Computed values

vdW-DF2 predicts that EtCOOH adsorbed on bare Cu(111) (coverage 1.14 per nm², intact) has a shortest bond from adsorbate O to surface Cu of 2.29 Å.